Computed values

## *RuH₂(PF₃)₄ + *H → *RuH(PF₃)₄ + *H₂ on Ru(0001)
harmonic transition-state theory on optB88-vdW//rev-vdW-DF2 results
remark: the same calculation in rev-vdW-DF2 missed its lab check on barriers; an adsorbed state has a lower form, perhaps behind a barrier; only an estimate, as no saddle converged
log10 of the forward rate constant in s⁻¹ at 200 °C, per site at unit coverages: 13.0
log10 of the forward rate constant in s⁻¹ at 300 °C, per site at unit coverages: 13.1
log10 of the forward rate constant in s⁻¹ at 400 °C, per site at unit coverages: 13.1

## bond cleavage in SiBr₂N(CH₃)₂* to yield N(CH₃)₂* and SiBr₂* on the Si-terminated TiSi(210) slab (bulk cell with b < c < a)
harmonic transition-state theory on rev-vdW-DF2 results
remark: this method missed its lab check on barriers
log10(k1/s⁻¹), forward step, T = 200 °C: 4.2
log10(k1/s⁻¹), forward step, T = 300 °C: 5.6
log10(k1/s⁻¹), forward step, T = 400 °C: 6.6
common logarithm of the rate constant of the back reaction in s⁻¹ per site, at 300 °C and unit coverages: 8.1

## elementary step Mo(N(CH₃)₂)4* → Mo(CH₃NCH₂)(N(CH₃)₂)3* + H* on the Si-covered Mo(110) surface (11.4 Si atoms nm⁻²), 1.75 nm² surface supercell
harmonic transition-state theory on optB88-vdW//rev-vdW-DF2 results
remark: the same calculation in rev-vdW-DF2 missed its lab check on clean surfaces' barriers; includes a transfer of charge that depends on the cell, and is probably overstated; may be too fast, as any rise to the separated fragments isn't counted
log10(k1/s⁻¹), forward step, T = 200 °C: 7.5
log10(k1/s⁻¹), forward step, T = 300 °C: 8.3
log10(k1/s⁻¹), forward step, T = 400 °C: 8.9

## reaction cyclo[CH(SiH3)CHCHCHCH]* → cyclo[CH(SiH2)CHCHCHCH]* + H* on Si-terminated C49-TiSi2(021) (axes a < c < b)
harmonic transition-state theory on rev-vdW-DF2 results
remark: this method missed its lab check on barriers
log10(k1/s⁻¹), forward step, T = 200 °C: 9.4
log10(k1/s⁻¹), forward step, T = 300 °C: 10.2
log10(k1/s⁻¹), forward step, T = 400 °C: 10.8
common logarithm of the rate constant of the back reaction in s⁻¹ per site, at 300 °C and unit coverages: 9.3
log10 of the reactive sticking coefficient at 300 °C: 0.0

## *CH₂CHCH₂ + *O → *CH₂CHCH + *OH on Ir(211)
harmonic transition-state theory on r²SCAN+rVV10//rev-vdW-DF2 results
remark: the same calculation in rev-vdW-DF2 missed its lab check on barriers
log10 of the forward rate constant in s⁻¹ at 200 °C, per site at unit coverages: -5.7
log10 of the forward rate constant in s⁻¹ at 300 °C, per site at unit coverages: -2.4
log10 of the forward rate constant in s⁻¹ at 400 °C, per site at unit coverages: -0.1
common logarithm of the rate constant of the back reaction in s⁻¹ per site, at 300 °C and unit coverages: -0.5

## SiCl₂CH₂CHCH₂* → CH₂CHCH₂* + SiCl₂* on Si-terminated RhSi(011) (MnP-type, b < a < c)
harmonic transition-state theory on r²SCAN+rVV10//rev-vdW-DF2 results
remark: the same calculation in rev-vdW-DF2 missed its lab check on barriers
log10(k1/s⁻¹), forward step, T = 200 °C: 8.9
log10(k1/s⁻¹), forward step, T = 300 °C: 9.9
log10(k1/s⁻¹), forward step, T = 400 °C: 10.5
common logarithm of the rate constant of the back reaction in s⁻¹ per site, at 300 °C and unit coverages: 7.6

## dissociation step *CH₃CCHCCH → *CH₃CCHC + *CH on the (111) facet of NiSi terminated by both Ni and Si
harmonic transition-state theory on rev-vdW-DF2 results
remark: this method missed its lab check on barriers
log10(k1/s⁻¹), forward step, T = 200 °C: -4.2
log10(k1/s⁻¹), forward step, T = 300 °C: -1.1
log10(k1/s⁻¹), forward step, T = 400 °C: 1.1
common logarithm of the rate constant of the back reaction in s⁻¹ per site, at 300 °C and unit coverages: 1.0

## reaction Mo((CH3)3CNH)((CH3)3CN)(NH2)* + H* → Mo((CH3)3CN)(NH2)* + (CH3)3CNH2* on Mo/N-terminated β-Mo2N(001)
harmonic transition-state theory on RPBE//rev-vdW-DF2 results
remark: the program warned about an electronic state; the saddle is only one stage's, and another may be higher; DFT didn't follow the whole path
log10 of the forward rate constant in s⁻¹ at 200 °C, per site at unit coverages: -7.5
log10 of the forward rate constant in s⁻¹ at 300 °C, per site at unit coverages: -3.8
log10 of the forward rate constant in s⁻¹ at 400 °C, per site at unit coverages: -1.3
common logarithm of the rate constant of the back reaction in s⁻¹ per site, at 300 °C and unit coverages: -6.1

## dissociation of CH₂CHCH* into CHCHCH* and H* on Si-terminated hexagonal MoSi₂(101̄1)
harmonic transition-state theory on RPBE//rev-vdW-DF2 results
log10(k1/s⁻¹), forward step, T = 200 °C: 6.1
log10(k1/s⁻¹), forward step, T = 300 °C: 7.2
log10(k1/s⁻¹), forward step, T = 400 °C: 8.0
common logarithm of the rate constant of the back reaction in s⁻¹ per site, at 300 °C and unit coverages: 4.0

## the reaction CH3C(O)2N* → CH3C(O)N* + O* on Cu(111)
harmonic transition-state theory on optB88-vdW//rev-vdW-DF2 results
remark: the same calculation in rev-vdW-DF2 missed its lab check on barriers
log10(k1/s⁻¹), forward step, T = 200 °C: 12.3
log10(k1/s⁻¹), forward step, T = 300 °C: 12.4
log10(k1/s⁻¹), forward step, T = 400 °C: 12.5
common logarithm of the rate constant of the back reaction in s⁻¹ per site, at 300 °C and unit coverages: -0.3

## the reaction CH3NH2* → CH3NH* + H* on Al-terminated Al3Ti(110)
harmonic transition-state theory on RPBE//rev-vdW-DF2 results
log10(k1/s⁻¹), forward step, T = 200 °C: 1.3
log10(k1/s⁻¹), forward step, T = 300 °C: 3.4
log10(k1/s⁻¹), forward step, T = 400 °C: 4.9
common logarithm of the rate constant of the back reaction in s⁻¹ per site, at 300 °C and unit coverages: 2.2
log10 of the reactive sticking coefficient at 300 °C: -8.7

## dissociation step *CH₃NCH → *CH₃N + *CH on the (110) facet of NiAl terminated by both Al and Ni
harmonic transition-state theory on r²SCAN+rVV10//rev-vdW-DF2 results
remark: the same calculation in rev-vdW-DF2 missed its lab check on barriers
log10(k1/s⁻¹), forward step, T = 200 °C: 2.2
log10(k1/s⁻¹), forward step, T = 300 °C: 4.1
log10(k1/s⁻¹), forward step, T = 400 °C: 5.5
common logarithm of the rate constant of the back reaction in s⁻¹ per site, at 300 °C and unit coverages: 2.0

## cyclo[CH₂CH₂CH₂CH₂CH₂](ads) → cyclo[CH₂CH₂CH₂CH₂CH](ads) + H(ads) on the Al-terminated (001) surface of θ-CuAl₂
harmonic transition-state theory on optB88-vdW//rev-vdW-DF2 results
remark: the same calculation in rev-vdW-DF2 missed its lab check on barriers
log10(k1/s⁻¹), forward step, T = 200 °C: -1.1
log10(k1/s⁻¹), forward step, T = 300 °C: 1.1
log10(k1/s⁻¹), forward step, T = 400 °C: 2.7
common logarithm of the rate constant of the back reaction in s⁻¹ per site, at 300 °C and unit coverages: 2.7
log10 of the reactive sticking coefficient at 300 °C: -10.4

## reaction Co(iPr-amd)* → Co* + iPr-amd* on Co/Si-terminated CoSi2(110), iPr-amd: N,N'-diisopropylacetamidinate
harmonic transition-state theory on rev-vdW-DF2 results
remark: this method missed its lab check on barriers
log10(k1/s⁻¹), forward step, T = 200 °C: 8.5
log10(k1/s⁻¹), forward step, T = 300 °C: 9.1
log10(k1/s⁻¹), forward step, T = 400 °C: 9.6
common logarithm of the rate constant of the back reaction in s⁻¹ per site, at 300 °C and unit coverages: 6.1

## the reaction CHNH2* → CNH2* + H* on Al/Rh-terminated RhAl(110)
harmonic transition-state theory on r²SCAN+rVV10//rev-vdW-DF2 results
remark: the same calculation in rev-vdW-DF2 missed its lab check on barriers
log10(k1/s⁻¹), forward step, T = 200 °C: 7.5
log10(k1/s⁻¹), forward step, T = 300 °C: 8.5
log10(k1/s⁻¹), forward step, T = 400 °C: 9.1
common logarithm of the rate constant of the back reaction in s⁻¹ per site, at 300 °C and unit coverages: 4.8

## decomposition of surface-bound CH₂CHCHN(CH₂)CH₂ to surface-bound CH₂NCH₂ and CH₂CHCH on silicon-terminated NiSi₂(111)
harmonic transition-state theory on optB88-vdW//rev-vdW-DF2 results
remark: the same calculation in rev-vdW-DF2 missed its lab check on barriers
log10(k1/s⁻¹), forward step, T = 200 °C: 0.0
log10(k1/s⁻¹), forward step, T = 300 °C: 2.4
log10(k1/s⁻¹), forward step, T = 400 °C: 4.1
common logarithm of the rate constant of the back reaction in s⁻¹ per site, at 300 °C and unit coverages: 0.8

## reaction Rh(hfac)(CO)2* + O* → Rh(CF3C(O)CC(CF3)O)(CO)2* + OH* on Rh(111), hfac: hexafluoroacetylacetonate
harmonic transition-state theory on r²SCAN+rVV10//rev-vdW-DF2 results
remark: the same calculation in rev-vdW-DF2 missed its lab check on barriers; the slab's lower magnetic state isn't used
log10 of the forward rate constant in s⁻¹ at 200 °C, per site at unit coverages: -7.0
log10 of the forward rate constant in s⁻¹ at 300 °C, per site at unit coverages: -3.3
log10 of the forward rate constant in s⁻¹ at 400 °C, per site at unit coverages: -0.8
common logarithm of the rate constant of the back reaction in s⁻¹ per site, at 300 °C and unit coverages: 0.6